DFT results

| formula | system | theory | remark | result |
|---|---|---|---|---|
| a-SiBCN (8 at.% H, Si28B24N54C8H10 supercell) | one Xe atom | transition-state theory on r2SCAN+rVV10 | not checked against measurements; the glass is a bond-switching model; uncertain by an order of magnitude or more; a real film may be far more permeable; in some cells what the saddle joins is unconfirmed, or a structure isn't fully relaxed, or the barrier is only a lower bound for its path, or one of the path's saddles is unconfirmed, so the barrier may be too low | base-10 logarithm of the dilute-gas permeability P in mol/(m s Pa) at 25 °C, median across 5 cells -71.2; base-10 logarithm of the dilute-gas permeability P in mol/(m s Pa) at 200 °C, median across 5 cells -50.2; base-10 logarithm of the dilute-gas permeability P in mol/(m s Pa) at 400 °C, median across 5 cells -39.6 |
| non-crystalline ZrSiO4 | one H2 molecule, at one cell's bottleneck, in a ring of 3 Zr, 2 Si and 5 O atoms, centred 1.6 Å from the nearest atom of the undisturbed glass, closest contact H to O 1.98 Å | transition-state theory on r2SCAN+rVV10 | not checked against measurements; a learned potential made the glass; bonds of the glass change; uncertain by an order of magnitude or more; a real film may be far more permeable | base-10 logarithm of the gas permeability of that cell in mol/(m·s·Pa) at 25 °C in the dilute limit -30.9; base-10 logarithm of the gas permeability of that cell in mol/(m·s·Pa) at 200 °C in the dilute limit -24.3; base-10 logarithm of the gas permeability of that cell in mol/(m·s·Pa) at 400 °C in the dilute limit -20.9; base-10 logarithm of the gas permeability of that cell in mol/(m·s·Pa) at 900 °C in the dilute limit -17.5 |
| non-crystalline MgAl2O4 | one He atom | transition-state theory on rev-vdW-DF2 on r2SCAN+rVV10 geometries | not checked against measurements; a learned potential made the glass; uncertain by an order of magnitude or more; a real film may be far more permeable | base-10 logarithm of the dilute-gas permeability P in mol/(m s Pa) at 25 °C, median across 5 cells -42.4; base-10 logarithm of the dilute-gas permeability P in mol/(m s Pa) at 200 °C, median across 5 cells -31.7; base-10 logarithm of the dilute-gas permeability P in mol/(m s Pa) at 400 °C, median across 5 cells -26.3 |
| non-crystalline As2Se3 | one CO molecule | transition-state theory on PBE0-D3(BJ) on r2SCAN+rVV10 geometries | not checked against measurements; a learned potential made the glass; uncertain by an order of magnitude or more; a real film may be far more permeable; in some cells a lower path may be missing, or one of the path's saddles is unconfirmed, so the barrier may be too low | base-10 logarithm of the dilute-gas permeability P in mol/(m s Pa) at 25 °C, median across 5 cells -28.2; base-10 logarithm of the dilute-gas permeability P in mol/(m s Pa) at 200 °C, median across 5 cells -23.3; base-10 logarithm of the dilute-gas permeability P in mol/(m s Pa) at 400 °C, median across 5 cells -20.7 |
| amorphous SnO2 | one H2O molecule | transition-state theory on rev-vdW-DF2 on r2SCAN+rVV10 geometries | not checked against measurements; a learned potential made the glass; for the intact gas, which may also react with the glass; may be too low, as a cell with no path isn't counted; uncertain by an order of magnitude or more; a real film may be far more permeable; in some cells the barrier is only a lower bound for its path | base-10 log of the permeability in mol/(m s Pa) at 200 °C in the dilute-gas limit, median over one simulation cell -43.8; base-10 log of the permeability in mol/(m s Pa) at 400 °C in the dilute-gas limit, median over one simulation cell -35.7 |
| non-crystalline GeS2 | one HF molecule, at one cell's bottleneck, centred 3.3 Å from the nearest atom of the undisturbed glass, closest contact H to S 2.70 Å | transition-state theory on r2SCAN+rVV10 | not checked against measurements; a learned potential made the glass; uncertain by an order of magnitude or more; a real film may be far more permeable | base-10 logarithm of the gas permeability of that cell in mol/(m·s·Pa) at 200 °C in the dilute limit -9.9; base-10 logarithm of the gas permeability of that cell in mol/(m·s·Pa) at 400 °C in the dilute limit -10.6 |
| non-crystalline Zr2Al2O7 | one Ne atom, at one cell's bottleneck, in a ring of 4 Al, 2 Zr and 6 O atoms, centred 1.69 Å from the nearest atom of the undisturbed glass, closest contact Ne to O 2.23 Å | transition-state theory on r2SCAN+rVV10 | not checked against measurements; a learned potential made the glass; bonds of the glass change; uncertain by an order of magnitude or more; a real film may be far more permeable | base-10 logarithm of the gas permeability of that cell in mol/(m·s·Pa) at 25 °C in the dilute limit -57.0; base-10 logarithm of the gas permeability of that cell in mol/(m·s·Pa) at 200 °C in the dilute limit -41.1; base-10 logarithm of the gas permeability of that cell in mol/(m·s·Pa) at 400 °C in the dilute limit -33.1 |
| a-Si:H with 10 at.% H (H12Si108 model) | one CH4 molecule, at one cell's bottleneck, in a ring of 10 Si atoms, centred 2.05 Å from the nearest atom of the undisturbed glass, closest contact H to Si 1.78 Å | transition-state theory on r2SCAN+rVV10 | not checked against measurements; a learned potential made the glass; bonds of the glass change; a lower path may be missing; uncertain by an order of magnitude or more; a real film may be far more permeable | base-10 logarithm of the gas permeability of that cell in mol/(m·s·Pa) at 25 °C in the dilute limit -101.0; base-10 logarithm of the gas permeability of that cell in mol/(m·s·Pa) at 200 °C in the dilute limit -69.4; base-10 logarithm of the gas permeability of that cell in mol/(m·s·Pa) at 400 °C in the dilute limit -53.4 |